Relaxed structures from a DFT study of these cases:
- an O vacancy near the interface of amorphous SiO2 on amorphous InGaZnO4 (model 2)
- an O vacancy with added H near the interface of amorphous SiO2 on amorphous InGaZnO4 (model 2)

They can include metastable forms and reference structures, such as a clean host or a free molecule. Learned potentials proposed many of the starting structures, and made any amorphous part.

A periodic cell (Ga20HIn20O149Si35Zn20, net moment 1 μB), relaxed in r2SCAN:
245
Lattice="11 0 0 0 11 0 0 0 26.7144" pbc="T T T"
In 8.322 5.789 0.033
In 10.99 9.076 0.071
Zn 8.995 1.209 0.24
O 6.963 1.472 0.155
O 3.536 9.081 0.182
O 7.216 3.974 0.525
Zn 10.696 3.579 0.618
O 6.635 6.915 0.719
O 6.833 9.513 0.876
Zn 5.906 0.186 1.008
O 9.741 10.6 0.96
Ga 2.545 10.559 1.125
Zn 2.656 7.607 1.272
O 9.749 7.893 1.326
Zn 2.325 2.605 1.745
O 3.953 6.276 1.696
O 4.229 0.091 1.798
O 9.518 2.46 1.771
O 1.446 9.224 1.831
O 1.001 4.135 1.998
O 9.052 5.395 2.04
O 1.622 0.892 2.155
Zn 10.713 6.6 2.325
In 8.502 9.293 2.27
Zn 10.563 0.788 2.432
In 7.892 3.503 2.579
In 5.706 6.728 2.601
O 1.488 6.886 2.943
O 3.492 3.365 3.002
In 2.841 5.303 3.202
O 6.603 2.058 3.334
O 7.464 7.701 3.428
Ga 4.583 10.305 3.467
O 8.953 10.899 3.502
O 6.754 5.136 3.622
Ga 1.645 8.639 3.65
O 3.561 8.796 3.703
O 6.393 10.244 3.711
In 0.082 3.67 3.798
Ga 8.498 6.058 3.792
Zn 4.825 2.442 4.004
O 0.168 1.698 4.227
Zn 1.943 0.897 4.254
Ga 7.374 0.732 4.405
O 9.159 4.157 4.357
O 4.444 6.323 4.431
O 10.071 6.808 4.395
O 3.898 0.667 4.491
O 0.941 10.079 4.613
O 1.554 4.73 5.043
Zn 10.089 0.137 5.127
Zn 6.91 8.74 5.099
Ga 5.757 5.226 5.315
O 1.828 7.842 5.536
Ga 3.75 7.787 5.474
O 8.66 1.434 5.594
O 4.602 3.717 5.565
O 5.07 9.085 5.962
O 8.377 9.637 6.004
Ga 2.792 3.691 6.068
In 0.262 6.431 6.092
O 6.664 6.838 6.119
O 6.215 1.024 6.183
O 2.373 1.88 6.153
In 9.048 3.352 6.356
O 7.08 4.341 6.363
In 4.358 0.132 6.519
Ga 1.128 9.574 6.455
O 0.009 0.061 6.907
O 9.572 5.429 7.108
O 4.016 6.773 7.071
Zn 6.162 2.776 7.173
O 2.741 9.94 7.242
Zn 7.914 0.523 7.253
Ga 0.909 1.608 7.285
O 10.915 3.146 7.315
Ga 7.751 5.899 7.307
O 10.911 8.401 7.397
Zn 5.609 7.85 7.523
Ga 9.105 8.927 7.493
O 2.743 4.165 7.822
O 8.053 2.408 8.027
O 1.102 6.212 8.172
Ga 2.981 5.957 8.322
O 8.233 7.537 8.342
O 4.506 0.638 8.617
Zn 0.003 4.61 8.611
O 8.499 10.264 8.678
Zn 3.436 2.561 8.801
O 5.318 3.219 8.798
O 1.732 1.545 8.922
O 7.178 5.386 9.05
O 5.504 8.828 9.105
Ga 0.72 7.899 9.206
In 3.575 9.772 9.166
O 2.645 7.838 9.611
Ga 8.542 2.812 9.732
Ga 5.626 4.691 9.807
O 4.037 5.694 9.847
Ga 8.751 6.282 9.793
Zn 10.068 10.695 9.841
O 0.733 9.682 9.921
O 9.959 1.65 10.015
O 9.5 4.485 10.094
O 10.364 7.189 10.205
In 7.269 9.12 10.166
Ga 0.712 2.126 10.298
In 5.246 1.248 10.596
O 1.098 3.909 10.744
O 7.174 2.232 10.829
O 3.719 2.699 10.783
Ga 3.667 7.139 11.126
O 3.679 10.655 11.104
O 7.916 7.24 11.159
O 9.047 9.831 11.335
Ga 2.823 4.057 11.519
O 6.41 10.602 11.459
O 0.946 1.069 11.746
O 5.808 4.789 11.662
In 1.693 10.137 11.76
Zn 10.635 4.728 11.876
O 5.304 7.729 11.861
O 2.914 5.798 12.237
In 9.678 8.015 12.256
In 8.192 0.52 12.442
O 2.816 8.435 12.396
Zn 6.551 3.215 12.456
In 4.792 9.605 12.598
In 6.716 6.343 12.665
O 10.841 6.353 12.801
O 5.503 1.78 13.114
Zn 1.477 7.191 13.21
O 10.513 3.187 13.312
O 2.698 3.485 13.337
O 8.04 4.066 13.323
O 0.351 9.062 13.33
In 1.252 2.009 13.528
Si 8.971 2.804 13.724
O 8.254 7.239 13.802
O 1.906 0.05 13.925
O 8.343 10.161 14.032
In 3.491 5.168 14.195
O 5.382 6.07 14.441
O 5.162 10.48 14.364
Si 5.277 1.061 14.539
Si 0.906 9.974 14.587
O 2.251 6.607 15.073
O 3.864 1.604 15.21
O 8.877 2.429 15.337
O 10.678 10.762 15.28
Si 8.403 7.391 15.404
Si 9.143 10.171 15.396
O 6.405 1.536 15.632
O 1.479 2.688 15.604
O 4.271 8.139 15.699
O 1.727 9.094 15.665
Si 5.452 7.039 15.776
O 9.327 8.623 15.881
O 6.898 7.668 15.971
Si 2.692 7.866 16.024
O 9.042 6.058 16.057
Si 3.036 2.526 16.164
H 0.725 2.757 16.205
O 3.74 4.032 16.197
Si 7.871 1.569 16.313
O 8.447 0.082 16.541
O 5.13 6.087 17.042
Si 9.518 5.332 17.419
Si 4.602 4.656 17.49
O 2.876 2.014 17.647
O 2.579 7.605 17.612
O 7.869 2.218 17.805
O 5.795 3.676 17.869
O 8.176 4.812 18.173
O 10.276 6.369 18.412
O 0.576 0.906 18.49
Si 7.274 3.526 18.53
O 3.584 4.785 18.708
Si 1.873 1.842 18.89
Si 2.596 7.954 19.188
O 1.321 3.281 19.357
O 9.773 9.842 19.386
O 2.984 9.495 19.486
Si 10.748 0.121 19.667
O 1.153 7.578 19.785
Si 10.835 6.666 19.902
O 2.826 1.124 19.972
O 3.67 7.055 19.986
O 7.175 3.464 20.142
Si 3.817 5.467 20.172
O 9.849 1.217 20.474
Si 2.518 10.636 20.542
O 0.145 5.251 20.648
O 0.918 10.553 20.644
O 5.311 5.226 20.665
O 9.773 7.56 20.732
Si 1.261 4.081 20.775
Si 9.267 9.088 20.775
O 2.686 4.79 21.105
O 7.674 9.132 21.1
Si 6.452 4.305 21.339
Si 9.335 0.696 21.935
O 0.99 2.921 21.862
O 9.805 10.103 21.975
O 3.159 10.53 21.985
O 7.717 0.613 22.066
O 7.434 5.279 22.148
O 5.698 3.242 22.278
O 5.607 9.928 22.422
Si 7.196 10.073 22.361
O 9.996 1.652 23.047
Si 4.321 10.637 23.08
Si 0.455 2.339 23.267
O 8.673 7.384 23.334
O 9.672 5.034 23.389
O 4.755 1.128 23.488
Si 8.239 5.812 23.46
Si 5.204 2.656 23.673
O 7.819 9.738 23.824
O 1.362 1.252 24.067
O 3.874 3.423 24.238
O 0.52 3.558 24.304
O 0.955 6.075 24.307
Si 8.835 8.599 24.401
O 3.769 9.905 24.391
Si 10.791 4.969 24.526
O 6.393 2.837 24.765
O 7.511 5.537 24.844
O 10.293 9.054 24.834
O 3.252 7.336 24.87
Si 2.052 6.411 25.45
O 5.589 8.417 25.435
Si 3.99 8.681 25.409
Si 1.187 1.294 25.699
Si 3.419 3.56 25.78
O 8.145 8.069 25.804
O 2.7 4.986 25.999
O 10.204 4.986 26.053
O 10.768 1.88 26.204
O 2.361 2.378 26.3
O 1.514 10.827 26.282
Si 6.333 2.927 26.389
O 1.293 7.205 26.63
Si 6.721 8.27 26.551
O 4.732 3.209 26.707

A periodic cell (Ga20HIn20O149Si35Zn20, net moment 1 μB), relaxed in r2SCAN:
245
Lattice="11 0 0 0 11 0 0 0 26.7144" pbc="T T T"
In 8.329 5.805 0.038
In 10.986 9.092 0.07
Zn 9.002 1.225 0.244
O 6.968 1.487 0.162
O 3.525 9.09 0.174
O 7.222 3.988 0.526
Zn 10.704 3.592 0.614
O 6.641 6.93 0.721
O 6.83 9.525 0.879
Zn 5.908 0.2 1.01
O 9.742 10.615 0.968
Ga 2.545 10.568 1.121
Zn 2.651 7.613 1.265
O 9.746 7.906 1.323
Zn 2.334 2.615 1.74
O 3.956 6.292 1.699
O 4.232 0.094 1.798
O 9.528 2.476 1.776
O 1.445 9.233 1.83
O 1.011 4.144 1.992
O 9.06 5.409 2.047
O 1.629 0.903 2.152
Zn 10.713 6.624 2.335
In 8.501 9.31 2.275
Zn 10.572 0.8 2.436
In 7.901 3.517 2.586
In 5.712 6.74 2.604
O 1.492 6.896 2.946
O 3.503 3.376 2.995
In 2.848 5.313 3.205
O 6.614 2.072 3.34
O 7.471 7.714 3.435
Ga 4.59 10.316 3.471
O 8.964 10.91 3.516
O 6.762 5.149 3.626
Ga 1.652 8.65 3.652
O 3.565 8.807 3.706
O 6.402 10.259 3.714
In 0.086 3.685 3.793
Ga 8.506 6.07 3.804
Zn 4.833 2.457 4.003
O 0.185 1.714 4.228
Zn 1.954 0.909 4.259
Ga 7.385 0.749 4.417
O 9.169 4.17 4.368
O 4.452 6.333 4.434
O 10.079 6.823 4.408
O 3.906 0.682 4.493
O 0.954 10.091 4.617
O 1.562 4.735 5.047
Zn 10.107 0.166 5.133
Zn 6.92 8.756 5.105
Ga 5.765 5.235 5.321
Ga 3.756 7.796 5.477
O 1.833 7.852 5.544
O 8.675 1.457 5.604
O 4.607 3.728 5.565
O 5.074 9.098 5.961
O 8.375 9.657 6.03
Ga 2.799 3.697 6.075
In 0.267 6.433 6.11
O 6.675 6.85 6.12
O 6.231 1.031 6.184
O 2.387 1.884 6.18
In 9.075 3.37 6.38
O 7.093 4.35 6.365
In 4.368 0.146 6.522
Ga 1.14 9.585 6.459
O 0.021 0.073 6.912
O 9.582 5.438 7.119
O 4.03 6.78 7.073
Zn 6.187 2.781 7.172
Zn 7.933 0.531 7.26
Ga 0.924 1.611 7.32
Ga 7.763 5.911 7.307
O 2.75 9.959 7.253
O 10.938 3.156 7.351
O 10.926 8.419 7.418
Zn 5.619 7.864 7.522
Ga 9.118 8.944 7.51
O 2.757 4.173 7.831
O 8.073 2.412 8.047
O 1.117 6.224 8.183
Ga 2.997 5.968 8.326
O 8.252 7.546 8.348
O 4.527 0.66 8.62
Zn 0.084 4.591 8.678
O 8.511 10.275 8.703
Zn 3.452 2.559 8.796
O 5.347 3.22 8.797
O 1.743 1.539 8.96
O 7.176 5.408 9.049
O 5.518 8.857 9.092
Ga 0.731 7.921 9.214
In 3.593 9.801 9.175
O 2.652 7.864 9.602
Ga 8.559 2.816 9.755
Ga 5.633 4.691 9.81
Ga 8.756 6.283 9.79
O 4.045 5.706 9.86
Zn 10.056 10.716 9.886
O 9.98 1.662 10.047
O 0.712 9.691 9.975
O 9.494 4.496 10.12
O 10.38 7.187 10.215
In 7.266 9.141 10.176
Ga 0.734 2.131 10.346
In 5.272 1.29 10.607
O 1.1 3.952 10.681
O 3.755 2.744 10.762
O 7.203 2.265 10.881
Ga 3.641 7.165 11.127
O 3.678 10.697 11.102
O 7.925 7.256 11.157
O 9.033 9.845 11.381
Ga 2.821 4.083 11.495
O 6.406 10.62 11.468
O 5.86 4.785 11.662
O 0.974 1.141 11.831
O 5.288 7.786 11.821
In 1.695 10.195 11.787
Zn 10.636 4.704 11.886
O 2.913 5.822 12.246
In 9.721 8.012 12.212
O 2.806 8.459 12.389
In 8.143 0.5 12.522
Zn 6.599 3.248 12.526
In 6.648 6.41 12.62
In 4.755 9.645 12.605
O 10.818 6.327 12.838
O 5.587 1.771 13.158
Zn 1.485 7.171 13.208
O 10.476 3.183 13.287
O 2.714 3.475 13.267
O 0.345 9.009 13.361
O 8.035 4.08 13.554
In 1.249 2.022 13.676
Si 8.977 2.77 13.791
O 8.225 7.244 13.783
O 1.938 10.98 13.904
O 8.358 10.116 14.117
In 3.461 5.099 14.224
O 5.372 6.064 14.42
O 5.239 10.457 14.37
Si 5.322 1.043 14.582
Si 0.94 9.93 14.593
H 8.99 5.308 15.132
O 2.264 6.591 15.072
O 3.934 1.571 15.245
Si 8.349 7.477 15.35
O 10.719 10.707 15.311
O 8.933 2.402 15.41
Si 9.193 10.153 15.461
O 1.473 2.626 15.603
O 6.477 1.475 15.671
O 4.293 8.113 15.726
O 1.744 9.062 15.692
Si 5.435 6.977 15.785
O 9.084 5.96 15.871
O 6.902 7.584 16.03
Si 2.709 7.836 16.034
O 9.332 8.574 15.954
Si 2.955 2.468 16.116
O 3.732 3.991 16.172
Si 7.923 1.533 16.372
O 8.517 0.053 16.622
O 5.135 6.01 17.034
Si 9.533 5.214 17.424
Si 4.555 4.585 17.474
O 2.932 1.99 17.643
O 2.599 7.565 17.618
O 7.88 2.196 17.86
O 5.748 3.613 17.9
O 8.097 4.799 18.01
O 10.204 6.364 18.32
O 0.568 0.844 18.458
Si 7.233 3.508 18.523
O 3.551 4.774 18.698
Si 1.854 1.814 18.811
Si 2.573 7.938 19.187
O 1.272 3.242 19.302
O 9.75 9.816 19.366
O 2.963 9.473 19.494
Si 10.742 0.089 19.643
O 1.095 7.564 19.712
Si 10.788 6.65 19.838
O 2.771 1.117 19.954
O 3.61 7.03 20.018
O 7.218 3.559 20.132
Si 3.767 5.438 20.167
O 9.844 1.186 20.455
O 0.088 5.216 20.538
Si 2.49 10.635 20.532
O 0.893 10.508 20.639
Si 1.207 4.04 20.711
O 5.256 5.202 20.681
O 9.713 7.523 20.665
Si 9.232 9.065 20.749
O 2.619 4.759 21.077
O 7.642 9.109 21.083
Si 6.442 4.337 21.345
O 0.92 2.912 21.826
Si 9.324 0.667 21.912
O 7.703 0.597 22.028
O 9.777 10.066 21.957
O 3.141 10.552 21.977
O 7.397 5.335 22.155
O 5.743 3.228 22.273
Si 7.174 10.064 22.34
O 5.585 9.926 22.401
O 9.977 1.614 23.037
Si 4.308 10.646 23.066
Si 0.425 2.329 23.244
O 8.686 7.408 23.331
O 9.654 5.051 23.374
O 4.764 1.13 23.482
Si 8.229 5.843 23.461
Si 5.224 2.655 23.667
O 7.796 9.747 23.809
O 1.351 1.261 24.052
O 3.895 3.432 24.224
O 0.49 3.556 24.273
O 0.947 6.075 24.299
Si 8.828 8.628 24.397
O 3.763 9.912 24.38
Si 10.777 4.971 24.51
O 6.406 2.841 24.766
O 7.51 5.567 24.849
O 10.28 9.098 24.834
O 3.243 7.346 24.86
Si 2.045 6.417 25.44
O 5.581 8.425 25.438
Si 3.983 8.691 25.401
Si 1.187 1.306 25.686
Si 3.428 3.569 25.764
O 8.141 8.094 25.799
O 2.702 4.992 25.982
O 10.197 4.987 26.04
O 10.772 1.894 26.201
O 2.367 2.388 26.28
O 1.513 10.84 26.276
Si 6.34 2.939 26.39
O 1.288 7.209 26.622
Si 6.719 8.284 26.551
O 4.737 3.222 26.699

A periodic cell (Ga20HIn20O149Si35Zn20, net moment 1 μB), relaxed in r2SCAN:
245
Lattice="11 0 0 0 11 0 0 0 26.7144" pbc="T T T"
O 4.776 3.19 -0.002
In 8.388 5.83 0.047
In 0.03 9.074 0.047
O 3.547 9.105 0.124
Zn 9.042 1.212 0.232
O 7.019 1.495 0.174
O 7.247 4.01 0.548
Zn 10.741 3.577 0.608
O 6.654 6.937 0.702
O 6.856 9.53 0.877
Zn 5.941 0.21 1.001
O 9.783 10.597 0.953
Ga 2.576 10.564 1.102
Zn 2.701 7.625 1.249
O 9.775 7.877 1.285
Zn 2.364 2.601 1.733
O 3.984 6.29 1.691
O 4.262 0.087 1.782
O 9.563 2.47 1.773
O 1.485 9.222 1.815
O 1.042 4.134 1.995
O 9.094 5.402 2.041
O 1.657 0.891 2.144
In 8.537 9.289 2.244
Zn 10.752 6.609 2.311
Zn 10.598 0.782 2.418
In 7.923 3.508 2.57
In 5.738 6.732 2.59
O 1.519 6.891 2.938
O 3.529 3.365 2.99
In 2.861 5.3 3.174
O 6.63 2.057 3.312
O 7.497 7.707 3.412
Ga 4.602 10.306 3.454
O 8.969 10.897 3.484
O 6.783 5.146 3.627
Ga 1.687 8.643 3.637
O 3.596 8.789 3.691
O 6.407 10.243 3.724
In 0.095 3.658 3.78
Ga 8.529 6.068 3.785
Zn 4.856 2.436 3.992
Zn 1.962 0.894 4.248
O 0.184 1.687 4.208
O 9.178 4.17 4.348
Ga 7.397 0.732 4.383
O 4.462 6.317 4.438
O 10.103 6.83 4.37
O 3.916 0.666 4.483
O 0.966 10.075 4.599
O 1.58 4.726 5.012
Zn 10.095 0.143 5.11
Zn 6.932 8.742 5.091
Ga 5.778 5.231 5.313
Ga 3.773 7.77 5.485
O 1.863 7.852 5.532
O 8.666 1.453 5.574
O 4.638 3.701 5.554
Ga 2.816 3.677 6.025
In 0.299 6.432 6.044
O 5.076 9.078 5.964
O 8.404 9.647 5.983
O 2.365 1.877 6.143
O 6.687 6.877 6.111
O 6.222 1.043 6.179
In 9.028 3.376 6.341
O 7.076 4.376 6.404
Ga 1.145 9.592 6.443
In 4.381 0.112 6.505
O 0.01 0.072 6.884
O 9.556 5.48 7.055
O 4.048 6.752 7.11
Zn 7.915 0.561 7.234
Zn 6.158 2.79 7.18
O 10.915 3.192 7.25
O 2.747 9.948 7.25
Ga 0.885 1.637 7.274
Ga 7.759 5.958 7.314
O 10.933 8.427 7.406
Zn 5.617 7.864 7.536
Ga 9.136 8.982 7.484
O 2.829 4.132 7.782
O 8.07 2.427 8.036
O 1.127 6.202 8.081
Ga 2.971 5.914 8.311
O 8.266 7.616 8.382
Zn 10.89 4.684 8.529
O 4.503 0.667 8.586
Zn 3.442 2.497 8.72
O 8.512 10.326 8.653
O 1.676 1.554 8.919
O 5.401 3.196 8.865
O 7.032 5.599 9.044
O 5.494 8.896 9.079
Ga 0.705 7.909 9.178
In 3.552 9.815 9.18
O 2.622 7.838 9.592
Ga 8.559 2.81 9.752
Ga 5.607 4.719 9.81
Ga 8.655 6.354 9.847
Zn 10.064 10.764 9.832
O 10.009 1.704 10.049
O 9.393 4.536 9.983
O 3.873 5.555 9.971
O 0.675 9.674 9.957
O 10.448 6.946 10.11
In 7.266 9.185 10.118
Ga 0.755 2.244 10.323
In 5.244 1.324 10.578
O 1.112 4.068 10.629
O 3.634 2.667 10.666
O 7.245 2.174 10.895
O 3.588 10.73 11.084
Ga 3.451 7.226 11.202
O 7.882 7.337 11.248
Ga 2.934 4.246 11.28
O 9.005 9.896 11.303
Zn 10.891 5.399 11.382
O 6.343 10.603 11.437
O 5.863 4.791 11.653
O 1.007 1.276 11.835
O 5.146 7.761 11.798
In 1.571 10.269 11.799
O 2.613 5.933 12.245
O 2.696 8.577 12.427
In 8.105 0.494 12.459
Zn 6.617 3.251 12.498
In 4.689 9.658 12.549
In 9.383 8.226 12.627
In 6.501 6.441 12.692
O 10.668 6.561 12.833
O 3.089 3.553 13.011
O 5.64 1.736 13.128
Zn 1.331 7.364 13.28
O 8.164 3.848 13.421
O 0.229 9.198 13.364
In 1.693 2.14 13.574
O 8.35 9.841 13.915
O 1.746 0.125 14.034
Si 8.925 2.558 13.967
O 10.598 2.883 14.005
O 8.067 6.991 13.96
In 3.175 5.153 14.26
O 5.062 10.482 14.332
O 5.091 6.194 14.43
Si 5.169 1.064 14.521
Si 0.726 10.074 14.672
H 10.823 3.427 14.783
O 3.708 1.679 14.979
O 2.052 6.7 15.1
O 1.874 3.495 15.305
Si 8.959 9.987 15.407
O 10.423 10.712 15.382
O 8.613 2.261 15.553
Si 8.146 7.251 15.562
O 4.044 8.269 15.75
O 1.506 9.161 15.746
O 6.117 1.477 15.784
Si 5.195 7.138 15.78
O 9.176 8.451 15.915
Si 3.093 2.734 16.034
O 6.656 7.754 15.975
Si 2.483 7.938 16.082
O 4.227 3.894 16.235
Si 7.583 1.374 16.45
O 8.602 5.964 16.42
O 8.055 10.83 16.442
O 4.875 6.223 17.073
O 2.622 1.969 17.331
Si 9.707 5.276 17.403
Si 4.917 4.681 17.485
O 6.417 4.212 17.726
O 2.353 7.639 17.655
O 7.582 1.922 17.978
O 8.967 4.149 18.306
O 0.486 0.825 18.412
O 10.349 6.367 18.426
Si 7.552 3.429 18.579
Si 1.792 1.786 18.68
O 3.987 4.439 18.77
Si 2.576 7.872 19.234
O 1.303 3.213 19.259
O 9.806 9.757 19.398
Si 10.754 0.064 19.649
O 3.05 9.373 19.605
O 2.844 1.045 19.664
O 3.692 6.863 19.795
Si 10.859 6.598 19.949
O 1.189 7.504 19.959
Si 3.905 5.313 20.143
O 7.217 3.517 20.153
O 9.846 1.156 20.453
Si 2.567 10.662 20.462
O 0.145 5.15 20.64
O 0.968 10.568 20.613
Si 1.265 3.976 20.693
O 9.764 7.481 20.754
Si 9.288 9.02 20.789
O 5.319 5.246 20.87
O 2.697 4.676 20.997
O 7.692 9.085 21.1
Si 6.498 4.285 21.392
O 1.023 2.819 21.797
Si 9.359 0.644 21.922
O 3.237 10.798 21.901
O 7.74 0.578 22.043
O 9.835 10.051 21.973
O 7.486 5.246 22.201
O 5.796 3.141 22.287
Si 7.201 10.047 22.338
O 5.609 9.921 22.372
O 10.026 1.605 23.028
Si 4.347 10.662 23.045
Si 0.488 2.295 23.222
O 8.71 7.389 23.341
O 9.725 5.047 23.39
Si 8.294 5.815 23.484
O 4.871 1.071 23.627
Si 5.29 2.621 23.704
O 7.818 9.731 23.809
O 1.393 1.225 24.051
O 3.946 3.396 24.233
O 0.561 3.533 24.241
O 1.021 6.047 24.301
O 3.719 9.825 24.261
Si 8.854 8.616 24.393
Si 10.851 4.945 24.512
O 6.472 2.874 24.788
O 10.31 9.083 24.822
O 7.578 5.553 24.878
O 3.323 7.289 24.879
Si 2.107 6.383 25.45
O 5.617 8.479 25.413
Si 4.009 8.683 25.357
Si 1.216 1.289 25.677
Si 3.471 3.534 25.769
O 8.167 8.1 25.802
O 2.744 4.954 26.002
O 10.264 4.969 26.041
O 10.804 1.885 26.191
O 2.405 2.356 26.282
O 1.529 10.822 26.271
Si 6.386 2.949 26.407
Si 6.738 8.295 26.537
O 1.34 7.192 26.617

A periodic cell (Ga20In20O149Si35Zn20, charge +2), relaxed in HSE06:
244
Lattice="11 0 0 0 11 0 0 0 26.7144" pbc="T T T"
In 8.242 5.768 0.027
O 3.439 9.138 0.037
In 10.941 9.062 0.039
Zn 8.944 1.2 0.221
O 6.885 1.465 0.182
Zn 10.645 3.579 0.607
O 7.139 3.958 0.559
O 6.527 6.889 0.678
Zn 5.787 0.122 0.884
O 6.732 9.467 0.877
O 9.686 10.586 0.949
Ga 2.479 10.546 1.111
Zn 2.646 7.616 1.189
O 9.724 7.897 1.311
Zn 2.314 2.568 1.743
O 3.889 6.287 1.729
O 4.167 0.046 1.805
O 9.474 2.446 1.789
O 1.46 9.172 1.84
O 0.97 4.083 2.008
O 8.981 5.386 2.026
O 1.577 0.866 2.19
In 8.445 9.269 2.199
Zn 10.656 6.608 2.331
Zn 10.508 0.755 2.416
In 7.83 3.472 2.568
In 5.664 6.669 2.586
O 1.433 6.832 2.972
O 3.415 3.329 3.083
In 2.776 5.269 3.181
O 7.398 7.676 3.374
O 6.563 2.078 3.451
Ga 4.515 10.299 3.473
O 8.89 10.842 3.487
O 6.707 5.101 3.638
Ga 1.663 8.574 3.65
In 0.015 3.575 3.746
Ga 8.436 6.041 3.762
O 3.553 8.764 3.77
O 6.307 10.24 3.798
Zn 4.757 2.405 4.083
Zn 1.861 0.835 4.286
O 0.092 1.629 4.276
O 9.113 4.074 4.319
Ga 7.367 0.689 4.374
O 10 6.774 4.376
O 4.382 6.223 4.458
O 3.812 0.618 4.579
O 0.909 9.98 4.648
Zn 10.043 0.011 5.129
O 1.435 4.632 5.12
Zn 6.894 8.686 5.052
Ga 5.706 5.139 5.332
Ga 3.741 7.671 5.519
O 8.621 1.344 5.637
O 1.836 7.728 5.554
O 4.514 3.652 5.688
In 0.232 6.33 6.022
O 5.08 8.938 6.008
O 8.38 9.561 5.968
Ga 2.703 3.644 6.133
O 6.681 6.725 6.061
O 6.161 0.936 6.327
O 2.176 1.88 6.283
In 8.949 3.28 6.286
O 6.995 4.201 6.404
Ga 1.136 9.458 6.457
In 4.373 10.924 6.519
O 9.566 5.275 6.912
O 10.974 10.93 6.97
Ga 7.807 5.815 7.212
O 4.093 6.623 7.151
Zn 7.871 0.405 7.256
Zn 6.105 2.671 7.292
O 2.75 9.748 7.265
Ga 0.787 1.49 7.425
O 10.928 8.286 7.38
Ga 9.138 8.828 7.418
Zn 5.697 7.734 7.528
O 10.615 2.923 7.801
O 2.663 4.058 7.957
O 7.997 2.28 8.142
O 1.177 6.164 8.157
O 8.292 7.429 8.244
Ga 3.046 5.901 8.428
O 4.275 0.526 8.583
O 8.596 10.164 8.627
Zn 3.283 2.346 8.797
Zn 0.462 4.487 8.812
O 7.198 5.355 8.936
O 1.534 1.427 9.095
O 5.354 2.92 9.087
O 5.576 8.821 9.06
Ga 0.745 7.772 9.169
In 3.583 9.568 9.19
Ga 9.261 2.838 9.267
Ga 8.764 6.254 9.75
O 2.75 7.604 9.666
Zn 10.22 10.562 9.662
Ga 5.817 4.551 9.803
O 0.91 9.573 9.843
O 9.672 4.527 9.948
O 4.032 5.35 10.024
In 7.319 9.131 10.128
O 10.376 7.173 10.186
In 5.142 1.087 10.428
O 9.955 1.518 10.398
Ga 0.801 2.047 10.646
O 1.226 3.881 10.755
O 3.482 2.346 10.903
O 6.752 0.008 11.01
O 7.913 7.245 11.108
O 9.183 9.771 11.217
O 3.809 10.439 11.172
Ga 3.116 4.187 11.306
Ga 3.623 7.052 11.306
O 6.316 4.63 11.508
In 1.689 10.032 11.734
Zn 10.749 4.811 11.892
O 5.273 7.684 11.936
In 8.489 0.555 12.106
O 1.234 1.046 12.06
In 9.7 8.024 12.216
O 2.683 5.759 12.305
O 2.769 8.328 12.452
In 6.765 6.276 12.726
O 7.793 2.305 12.839
O 10.812 6.455 12.832
Zn 6.048 3.27 12.91
O 4.113 3.746 12.887
In 4.528 9.406 12.95
In 2.987 1.719 13.03
O 10.038 3.609 13.132
O 5.082 1.408 13.346
O 0.46 9.176 13.315
Zn 1.44 7.151 13.401
Si 8.617 3.406 13.786
O 8.226 7.517 13.764
O 2.524 10.701 13.843
O 7.484 4.579 13.863
O 8.816 10.66 13.874
In 3.462 5.054 14.279
O 5.276 6.262 14.421
Si 1.228 9.993 14.541
O 5.489 10.171 14.531
O 2.33 2.941 14.604
Si 5.359 0.743 14.829
O 2.279 6.506 15.181
O 0.112 10.905 15.24
O 8.76 2.818 15.328
Si 8.373 7.73 15.341
Si 9.53 10.495 15.271
O 6.589 1.405 15.637
O 4.063 1.224 15.738
O 9.352 8.929 15.738
O 1.761 8.976 15.674
Si 5.475 7.056 15.823
Si 3.104 2.499 15.937
O 6.891 7.801 15.987
O 4.247 8.098 15.96
O 9.07 6.424 16.137
O 4.014 3.897 16.181
Si 2.674 7.762 16.163
Si 8.04 1.733 16.279
O 8.871 0.376 16.442
O 5.355 5.986 17.037
O 2.12 2.296 17.152
Si 4.722 4.59 17.489
Si 9.205 5.867 17.578
O 2.425 7.515 17.728
O 7.992 2.274 17.823
O 5.856 3.615 18.024
O 8.192 4.842 18.13
O 0.287 0.889 18.374
O 10.341 6.369 18.508
Si 1.569 1.875 18.582
Si 7.342 3.496 18.605
O 3.607 4.778 18.614
O 1.125 3.241 19.32
Si 2.578 7.915 19.288
O 2.734 1.096 19.408
O 9.738 9.765 19.416
O 2.989 9.449 19.522
Si 10.644 0.109 19.635
O 3.662 6.978 20.018
O 1.156 7.57 19.967
Si 3.803 5.38 20.116
Si 10.864 6.65 20.072
O 7.33 3.519 20.207
Si 2.508 10.773 20.329
O 9.737 1.171 20.466
O 0.918 10.664 20.547
O 5.288 5.099 20.613
Si 1.217 3.988 20.747
O 0.127 5.204 20.724
O 9.72 7.514 20.786
Si 9.235 9.058 20.817
O 2.665 4.668 21.003
O 7.642 9.093 21.104
Si 6.445 4.275 21.366
O 3.222 10.94 21.749
Si 9.279 0.662 21.938
O 0.979 2.847 21.853
O 9.788 10.079 21.989
O 7.666 0.575 22.065
O 7.327 5.321 22.187
O 5.723 3.17 22.28
O 5.53 9.928 22.306
Si 7.12 10.047 22.334
Si 4.265 10.689 22.945
O 9.945 1.626 23.035
Si 0.403 2.305 23.253
O 9.574 5.013 23.401
O 8.625 7.375 23.357
Si 8.162 5.819 23.485
O 4.801 1.069 23.581
Si 5.204 2.617 23.684
O 7.713 9.71 23.806
O 1.3 1.234 24.08
O 3.623 9.814 24.133
O 3.854 3.374 24.217
O 0.442 3.539 24.273
O 0.872 6.051 24.291
Si 8.745 8.603 24.406
Si 10.712 4.943 24.515
O 6.368 2.851 24.79
O 3.192 7.307 24.809
O 10.191 9.081 24.843
O 7.431 5.548 24.865
Si 3.894 8.699 25.268
Si 1.996 6.391 25.4
O 5.498 8.468 25.388
Si 1.117 1.3 25.7
Si 3.37 3.541 25.744
O 8.053 8.075 25.807
O 2.657 4.97 25.948
O 10.131 4.971 26.046
O 10.706 1.89 26.209
O 2.306 2.372 26.297
O 1.415 10.838 26.308
Si 6.266 2.918 26.404
Si 6.611 8.248 26.514
O 1.263 7.197 26.591
O 4.664 3.196 26.704
